{"formula": "rhombohedral LaAlO3", "sg": "R-3c", "case": "Hf on Al's site next to interstitial H, charge +1, C1 symmetry", "xc": "RPBE at r2SCAN's lattice", "remark": "may depend on the cell's size and k-points", "d(H–O) at the defect [Å]": 1.630}